DFT results

We ran HISS on C on O's site next to interstitial H in monoclinic HfO2 (P21/c) (on the O site with 4 Hf neighbours at a mean 2.20 Å, net spin 1 μB at charge -2 and 0 μB at charge -3) (remark: one charge is never the lowest (negative U); the pair isn't bound at some charges; the host also self-traps holes; such values missed their lab check) and found that its vertical emission energy if radiative (hole capture at charge -3) is 2.83 eV and its vertical photoionization energy (hole release from charge -2) is 4.91 eV.